{"formula": "RhPTe", "sg": "P2₁3", "xc": "PBEsol", "elastic constant C44 [GPa]": 74.14, "Poisson's ratio (Hill average)": 0.251, "longitudinal speed of sound in a polycrystal [km/s]": 5.838, "transverse speed of sound in a polycrystal [km/s]": 3.368, "elastic Debye temperature [K]": 424.2}
{"formula": "Y₂CBr₂", "sg": "R3̄m", "case": "under +3.6% shear between [112̄0] and [0001]", "xc": "r²SCAN+D3(BJ)", "calculated smallest direct gap [eV]": 1.199}